r²SCAN gives LaRhIrGa2 intermetallic (space group I-4m2) a volume of 18.8 Å³/atom.